Simulation summary

Within DFT (r2SCAN), intermetallic Ca2PtZn7 (space group P-4m2) is found to have a shear modulus of 20.1 GPa, an E of 55.1 GPa, a Poisson's ratio ν of 0.37, a mass per unit volume of 6.65 g cm⁻³, a B of 69.5 GPa and a universal anisotropy index A^U of 1.2. K3PS4 (space group Pnma) was studied in r2SCAN+rVV10, where its 3p-projected electron count per K site in the occupied bands equals 6.0, its VBM-referenced center of mass of the occupied K 3p partial DOS equals -12.98 eV, its 3p-projected electron count per P site in the occupied bands equals 2.8, its 3p-projected electron count per S site in the occupied bands equals 4.9 and its VBM-referenced center of mass of the occupied S 3p partial DOS equals -1.73 eV. Rb2USe2S2 (space group Immm) was studied in r2SCAN+rVV10, where its theoretical Eg^dir (with SOC) equals 0.40 eV. the nickel gallium boride Ni4GaB (space group Immm) was studied in DFT (r2SCAN), where its DOS at the Fermi level equals 0.58 per eV per atom. Within r2SCAN+rVV10, tellurium (space group Pnnm) is found to have a DOS at the Fermi level of 0.48 per eV per atom. CsZnCl3 (space group C2/m) was studied in r2SCAN+rVV10, where its E(VB) − E(VB−1) equals 0.09 eV. Within DFT (r2SCAN), intermetallic Mg4PtGa3 (space group Pmm2) is found to have a Drude plasma frequency of 5.72 eV, a vF,rms of 8.78 ×10⁵ m/s, an electrical resistivity times electron MFP of 14.3 ×10⁻¹⁶ Ω m², a minimum unscreened plasma frequency of 3.50 eV, a maximum plasma frequency of 7.01 eV and a product of resistivity and electron mean free path along the most favourable axis of 10.9 ×10⁻¹⁶ Ω m². the potassium thallium indium chloride KTl2InCl6 (space group R-3) was studied in r2SCAN+rVV10 shifted to the HSE06 gap, where its refractive index for 589 nm light polarised normal to the c axis equals 1.88 and its refractive index along the c axis at 589 nm equals 1.87. Within DFT (r2SCAN), intermetallic TaW7 (space group R-3m) is found to have a formation energy per atom of -0.05 eV atom⁻¹. intermetallic Ba2AgAu2 (space group P4/mbm) was studied in DFT (r2SCAN), where its minimum Au–Au interatomic distance equals 2.91 angstrom, its minimum Ba–Au interatomic distance equals 3.24 angstrom and its minimum Ag–Au interatomic distance equals 3.33 angstrom. Within DFT (r2SCAN), Ba2Pd6AlP (space group R-3m) is found to have a lightness (L*) of 75, an a* (CIELAB colour) of 1, a CIE b* of -2 and a CIELAB chroma of 2. the rubidium strontium indium bromide RbSrInBr6 (space group P-31c) was studied in r2SCAN+rVV10, where its 4p-projected electron count per Rb site in the occupied bands equals 6.0, its VBM-referenced center of mass of the occupied Rb 4p partial DOS equals -8.78 eV, its 5s-projected electron count per In site in the occupied bands equals 0.9, its VBM-referenced center of mass of the occupied In 5s partial DOS equals -5.18 eV, its 5p-projected electron count per In site in the occupied bands equals 1.5 and its 4p-projected electron count per Br site in the occupied bands equals 5.6. Within r2SCAN+U, the potassium gadolinium cobalt oxide KGdCoO3 (space group Cmcm) is found to have an absolute value of the nuclear quadrupole coupling constant of gadolinium of 677 MHz, a position of the highest-frequency peak in the gadolinium NQR spectrum of 371 MHz, an electric field gradient Vzz at Co of 7.18 ×10²¹ V/m², a (Vxx − Vyy)/Vzz at the Co site of 0.51, an absolute value of the nuclear quadrupole coupling constant of cobalt of 72.9 MHz and a position of the highest-frequency peak in the cobalt NQR spectrum of 15.2 MHz. Within r2SCAN+U, Tm2Cu(SO4)2(TeO3)2 (space group P-1) is found to have a formation energy per atom of -2.10 eV atom⁻¹. SrLaCuTeSe2 (space group Cmcm) was studied in r2SCAN+rVV10 shifted to the HSE06 gap, where its theoretical energy difference ΔE (absorption onset minus band gap) equals 0.63 eV, its direct optical absorption onset E_onset at 10 μm⁻¹ equals 3.27 eV, its α_dir(589 nm) equals 0.10 per μm and its ideal solar cell efficiency η (thickness L = 0.5 μm, direct absorption) equals 11.9 %. the cesium manganese thorium sulfide CsMnThS3 (space group Cmcm) was studied in r2SCAN+rVV10, where its Mn-3d N(EF) per eV per Mn atom equals 0.54, its Th-6d N(EF) per eV per Th atom equals 0.30, its Th-5f N(EF) per eV per Th atom equals 0.20 and its S-3p N(EF) per eV per S atom equals 0.019. ThCoSb (space group F-43m) was studied in hybrid DFT (HSE06), where its theoretical min. direct gap equals 1.80 eV, its theoretical fundamental gap including spin–orbit effects equals 1.05 eV and its theoretical Eg^dir (with SOC) equals 1.47 eV. Within r2SCAN+rVV10, the strontium calcium aluminum arsenide Sr2CaAl2As4 (space group C2/m) is found to have a minimum Al–As interatomic distance of 2.38 angstrom, a minimum Ca–As interatomic distance of 2.94 angstrom and a minimum Sr–As interatomic distance of 3.19 angstrom. C8H14O10 (space group P21/c) was studied in r2SCAN+rVV10, where its electron effective mass along a direction 6° from [001] equals 6.2 m_e and its mn* at 6° to the bc-plane normal equals 9.1 m_e. CaPdZn2Ge (space group Imm2) was studied in DFT (r2SCAN), where its Drude plasma frequency equals 5.48 eV, its vF,rms equals 6.75 ×10⁵ m/s, its electrical resistivity times electron MFP equals 11.7 ×10⁻¹⁶ Ω m², its minimum unscreened plasma frequency equals 5.03 eV, its maximum plasma frequency equals 5.83 eV and its product of resistivity and electron mean free path along the most favourable axis equals 10.9 ×10⁻¹⁶ Ω m². Within DFT (r2SCAN), the lanthanum nickel arsenide La2NiAs2 (space group P63/mmc) is found to have an absorptive part of the interband relative permittivity at 3 eV of 8.3 and an absorptive part of the interband relative permittivity at 5 eV of 8.2. Within DFT (r2SCAN), intermetallic Sc3ZrRu (space group C2/m) is found to have a Drude plasma frequency of 2.14 eV, a vF,rms of 2.32 ×10⁵ m/s, an electrical resistivity times electron MFP of 26.9 ×10⁻¹⁶ Ω m², a minimum unscreened plasma frequency of 1.62 eV, a maximum plasma frequency of 2.54 eV and a product of resistivity and electron mean free path along the most favourable axis of 18.8 ×10⁻¹⁶ Ω m². intermetallic AgAu2 (space group I41/amd) was studied in DFT (r2SCAN), where its avg. Bader vol. (Ag) equals 15.4 Å³ and its avg. Bader vol. (Au) equals 18.4 Å³. Within DFT (r2SCAN), intermetallic Pt6GaSn (space group I-42m) is found to have an unscreened Drude plasma energy of 2.89 eV, a lowest plasmon energy of 22.88 eV, a fraction of incident sunlight absorbed by an opaque specimen of 41 %, a daylight transmittance of a 10 nm film of 10 %, a width of the hyperbolic region of 0.00 eV and an average interband ε₂ between 800 and 2500 nm of 25.